We ran GGA-PBEsol on Au1 Hg3 (space group Pm-3m) (remark: doubtful: the cell is unstable against strain in DFT) and found that its second-order elastic constant C11 is 82.57 GPa, its second-order elastic constant C12 is 71.40 GPa and its second-order elastic constant C44 is -20.14 GPa.
We ran SevenNet-l3i5 (machine-learned potential) on Cu1 F4 In1 (space group R-3m) and found that its second-order elastic constant C11 is 111.7 GPa, its second-order elastic constant C12 is 67.90 GPa, its second-order elastic constant C13 is 54.13 GPa, its second-order elastic constant C33 is 86.51 GPa and its second-order elastic constant C44 is -11.99 GPa.